Calculated properties

1. clean Cu(111), reaction Ta(NtBu)(NMe2)3 → C10H26N4Ta* + H* (by C-H scission; Ta(NtBu)(NMe2)3 = (tert-butylimido)tris(dimethylamido)tantalum) at a full inhibitor layer of aniline (bound by aniline → C6H6N* + ½ H2; 5.4 per nm²), less one molecule per cell,, A = 1.48 nm² per cell: rev-vdW-DF2//r2SCAN+rVV10 (remark: not checked against measurements; a product has no bond to the surface, and might desorb) adsorbed-product state energy with respect to the isolated reactants 0.38 eV